Calculated properties

crystal; space group; theory; average volume of strontium atoms by Bader partitioning [Å³]; average volume of gold atoms by Bader partitioning [Å³]; average volume of aluminum atoms by Bader partitioning [Å³]
SrAuAl3; #107; r²SCAN; 18.8; 36.7; 17.2